DFT results

formula	symmetry	method	volume [Å³/atom]
orthorhombic Ag2HgBr4	Fmm2	GFN1-xTB (tight binding)	34.4
cubic Cr3Pd	Pm-3n	MS1	12.1
monoclinic Mg3WO6	P2_1/c	HSE	10.2
trigonal TiCuAl3	P3m1	r²SCAN	16.4